Calculated properties

Crystal, Symmetry, Case, Method, Remark, Result, measured
TiMo2N3, "P-6m2, No. 187", -, DFT (PBEsol), -, density of states N(E) averaged over approximately EF ± 0.4 eV 0.444 states/eV per atom, -
KLaAl2Ge2, "Pmm2, No. 25", -, r2SCAN meta-GGA, doubtful: it includes the strain energy of another functional's geometry, formation energy from the elements -0.41 eV/atom, -
NbCo2Ga, "P4/mmm, No. 123", -, PET-OMat-S (machine-learned potential), -, incompressibility 185 GPa, -
HgZnTe2, "R3m, No. 160", -1% biaxial strain in the (11-20) plane, DFT (PBEsol), -, c lattice constant 43.30 Å; mass density 7.005 g/cm3; nearest-neighbor distance averaged over all atoms 2.683 Å; shortest Hg–neighbor distance in the first coordination shell 2.772 Å; first-shell Hg bond distance (max.) 2.788 Å; (11-20) out-of-plane strain 0.914 %, -
IrNiCu2, "P4mm, No. 99", -, RPBE, doubtful: it includes the strain energy of another functional's geometry, formation energy from the elements 0.10 eV/atom, -
Ti2PdAu, Pmm2, "+1.5% uniaxial strain along [001], other dimensions held", DFT (PBE), -, "density of states N(E) averaged over approximately EF ± 0.2 eV 1.127 states/eV per atom; average electron speed at the Fermi level 2.642 10⁵ m/s; elastic strain energy 2.663 meV/atom; σ (uniaxial, tension positive) 3.339 GPa", -
CdAlS2Cl, "P2/m, No. 10", at 3 GPa, r2SCAN meta-GGA, -, calculated direct band gap 2.237 eV, -
Sb2Si2O7, "Fd-3m, No. 227", -, SevenNet-0 (machine-learned potential), without LO-TO splitting, highest phonon wavenumber at q = 0 (without LO–TO splitting) 711 cm-1, -
Ta2CrSi6, "C222, No. 21", -, DFT (PBEsol), -, formation energy from the elements -0.48 eV/atom, -
MgPbSSe, "R3m, No. 160", -, DFT (PBE), -, lattice parameter a 4.035 Å; c lattice constant 20.29 Å; mass density 5.963 g/cm3; nearest-neighbor distance averaged over all atoms 2.796 Å, -
Pb2SiGe3, "P3m1, No. 156", -, r2SCAN+rVV10, -, V/N 27.9 Å3/atom, -
Ti, Fm-3m, -, spline MEAM (force field), -, incompressibility 99 GPa, "Ti (hcp, P63/mmc): bulk modulus = 107 GPa (polycrystal)"